Simulation summary

RhCo2Ni (space group Pmm2), Ru_Co defect (next to 6 Co, 2 Ni and 4 Rh), x_Ru = 12.5%
functional: PBE
lattice constant a: 2.607 Å
lattice constant b: 4.139 Å
lattice constant c: 4.489 Å
mean distance from the doped site to its 12 nearest neighbours: 2.592 Å
change in volume per atom: 1.838 %

GeSi3 (space group Fmm2), (100) surface, 7.8 Å film, hydrogen-capped
functional: LDA
ionization energy: 4.68 eV

Ta3Ge2Si4, (001) film, about 13 Å thick ({0001} on the underlying hexagonal axes)
functional: SCAN
work function: 4.28 eV

CaFe2PAs(100) surface (space group I4mm), 7.8 Å thick
functional: LDA
remark: doubtful
work function: 4.44 eV

Hf4CN3 (space group Pm-3m), V_Hf⁰ defect (next to 6 N), 32-atom supercell, referenced to the pure elements
functional: r2SCAN
remark: doubtful: it includes the strain energy of another functional's geometry
formation energy: 2.26 eV

rocksalt BaSe(001) surface (space group Fm-3m), 10.0 Å thick
functional: r2SCAN
surface energy: 0.34 J/m²

BN (space group P-6m2), 2D sheet, 1L
functional: r2SCAN+rVV10
electron affinity: 0.86 eV
lab value: BN (cubic, F-43m): electron affinity -0.3 eV

molybdite (MoO3), 2D sheet, 1L
functional: LDA
ionization energy: 8.72 eV
lab value: MoO3 (Pnma): ionisation energy 9.5 eV

Mg2Cd2I5Cl3, 2D sheet
functional: HSE06@PBE
calculated band gap: 3.05 eV

TaMoN2 (space group Pmm2), Ta_Mo⁰ defect, cell size N_atoms = 32
functional: PBE
mean outward shift of the defect site's first shell of neighbours: -0.013 Å
largest shift of a host atom: 0.020 Å

VWN2 (space group Imm2)
functional: MACE-MPA-0 (machine-learned potential)
lowest optical phonon at the zone centre (negative if imaginary): 161.5 cm⁻¹

ordered AlSe0.5S0.5 (space group R3m), 2D sheet, 3-layer-thick film
functional: r2SCAN+D3(BJ)
electron affinity: 4.09 eV